Computed values

| formula | space group | case | method | remark | result |
|---|---|---|---|---|---|
| quartz (SiO2) | P3_221 | interstitial Cr atom (Cr_i), minimum-energy geometry along the jump path | r²SCAN | a rival form or path lies close; the supercell may bias an open shell's anisotropy; not checked against measurements | lowest principal value of the elastic dipole (positive if it expands the crystal) (charge 0) 0.1 eV; middle principal value of the elastic dipole (positive if it expands the crystal) (charge 0) 2.6 eV; highest principal value of the elastic dipole (positive if it expands the crystal) (charge 0) 17.7 eV |
| a-In–Ga–Zn–O with cation ratio In:Ga:Zn = 3:1:1 | - | O atom (bonded to 3 In at 2.06 to 2.08 Å), pristine, quenched model 4 | r²SCAN | such values missed their lab check; a learned potential made the glass | quadrupole coupling C_Q of ¹⁷O 5.33 MHz; field-gradient asymmetry η 0.52 |
| two-atom system of uncharged Ca and Sc in free space | - | lowest state found, E(AB) − E(A) − E(B) | scalar-relativistic Hartree-Fock | not checked against measurements | interaction energy (0.5 Å apart) 904.8 eV; interaction energy (0.6 Å apart) 545.2 eV; interaction energy (0.7 Å apart) 335.6 eV; interaction energy (0.8 Å apart) 206.8 eV; interaction energy (0.9 Å apart) 133.9 eV; interaction energy (1 Å apart) 92.58 eV |
| tetragonal perovskite TiPbO3 | - | Y at the Ti position (YTi) | r²SCAN | this charge state isn't settled | distance from the Y atom to its nearest neighbour, O (charge +1) 2.17 Å; displacement of the Y atom from the lattice site (charge +1) 0.03 Å |
| Cl_O in a-InGaZnO4 (cooling rate 3 K/ps) | - | nearest neighbors of the original O atom: Zn (2.02 Å), In (2.07 Å), Zn (2.10 Å), In (2.12 Å), EF = EC, vs. ½Cl2 and ½O2 | HISS | a learned potential made the glass; not checked against measurements; one site in one model; the ion has left its site, so it's more like an interstitial near a neutral vacancy; includes a lasting rearrangement of the glass | formation energy (charge -1) 3.20 eV |
| bare Ge(100), with buckled dimers (p(2×2)) | - | surface Ge atom (bonded to 3 Ge, and to N of the adsorbate; 0.6 Å below the adsorbate-free surface's top heavy atom) beside intact adsorbed pyridine, coverage 0.78 per nm² | HSE06 ΔSCF on r2SCAN+rVV10 geometries | a 3p hole stands in for the 3d one | core-level Ge 3d5/2 binding energy (from the vacuum level of the adsorbate-free surface, calibrated to one measured line) 34.22 eV; core-level Ge 3d5/2 binding-energy shift (relative to the substrate's own line) 0.40 eV |
| bare monoclinic HfO2(-111) | - | reaction Hf(NMe2)4 → Hf(NMe2)3* + NMe2* (dissociative adsorption), 1.31 nm² cell | r2SCAN+rVV10 | other bonds change too; the saddle covers only a later part of the step | Bader charge of the reacting O atom at the transition state -1.37 e; Bader charge of the reacting N atom at the transition state -1.22 e |
| M-phase (P21/c) ZrO2 (011) film with 8 layers of metal ions and vacuum on both sides | - | under +1.5% biaxial strain, clean surfaces | HSE06 on r2SCAN+rVV10 geometries | not checked against measurements | surface energy (mean of both faces, relative to the equally strained crystal) 1.42 J/m2; energy relative to the bulk monoclinic (P21/c) phase without strain 443.7 meV per cation; energy of the equally strained crystal that it was cut from relative to the bulk monoclinic (P21/c) phase without strain 11.2 meV per cation; magnitude of the difference between its faces' vacuum levels 0.00 eV |
| wurtzite AlN with B on 8.33% of the cation sites, with the dopants filling whole columns along c | - | stress-free, Al44B4N48 cell, lowest unconstrained path found for polarization reversal in 48 formula units | GGA-PBEsol | not checked against measurements | switching barrier 84.0 meV per formula unit |
| gas-phase reaction RuCpI(CO)2 → RuI(CO)2 + Cp | - | - | PBE0-D3(BJ) | not checked against measurements | bond dissociation enthalpy at 298 K 357.8 kJ/mol; reaction entropy at 298 K and 1 bar 221 J/(mol K) |
| 2H-MoS2 | P6_3/mmc | Cl–H defect pair (Cl_S–H_i), 2H, expt. lattice, 0 charge state | r²SCAN | such values missed their lab check, which had only other elements | initial-state Mo 3d binding-energy shift from the perfect crystal (mean over 2 atoms 3.9 Å from the defect's centre) -0.03 eV; initial-state S 2p binding-energy shift from the perfect crystal (mean over 2 atoms 4.5 Å from the defect's centre) -0.16 eV; initial-state S 2p binding-energy shift from the perfect crystal (one atom 4.6 Å from the defect's centre) 0.09 eV; initial-state Mo 3d binding-energy shift from the perfect crystal (mean over 2 atoms 4.9 Å from the defect's centre) -0.11 eV |
| gas-phase reaction SH2 → SH + H | - | - | PBE0-D3(BJ) | - | S-H distance to the leaving ligand in the reactant 1.341 Å; total Wiberg-Mayer bond order to the leaving ligand 0.98; relaxed force constant of the bond that breaks 428 N/m; Bader charge on the leaving ligand in the reactant -0.04 e; electronic dissociation energy to unrelaxed fragments 390 kJ/mol |
| a single Ru adatom at a close-packed step of Rh(100) | - | - | transition-state theory on PBEsol | the same calculation in r2SCAN+rVV10 missed its lab check on barriers; functionals disagree on its spin | rate per path of hopping on the terrace (25 °C) 8.3e-08 s⁻¹; rate per path of hopping on the terrace (100 °C) 0.00070 s⁻¹; rate per path of hopping on the terrace (250 °C) 21 s⁻¹; rate per path of hopping on the terrace (400 °C) 6400 s⁻¹ |
| the gas-phase reaction LuH3 → LuH2 + H | - | - | r2SCAN-D4//PBE0-D3(BJ) | not checked against measurements | bond dissociation enthalpy at 298 K 291.4 kJ/mol |
| zinc blende GaAs | F-43m | Ga on the As site (GaAs), charge +1, spin 3/2, about Td symmetry, nucleus: As with 4 Ga at 2.45 Å, 6.95 Å from the atom with the most spin, mean of 12 alike | r2SCAN on HSE06 geometries | the ground state is unsure; the isotropic part lacks core polarization; in a test radical the isotropic part was over 25% off the all-electron value | isotropic ⁷⁵As hyperfine coupling a 0.60 MHz; axial ⁷⁵As hyperfine coupling b (A∥ = a + 2b) 0.50 MHz |
| polar orthorhombic (Pca21) HfO2 with Al on 6.25% of the cation sites, compensating vacancies on 1.56% of the O sites and uncompensated vacancies on 1.56% of the O sites | - | stress-free, one quasi-random Hf30Al2O62 cell, uniform polarization reversal with oxygen crossing the cation planes, through Pbcm | GGA-PBEsol | not checked against measurements | switching barrier 157.1 meV per formula unit; energy of the reversed state relative to the start, with the dopants left in place 32.2 meV per formula unit; spontaneous polarization (half the charge switched along c) 70.2 μC/cm² |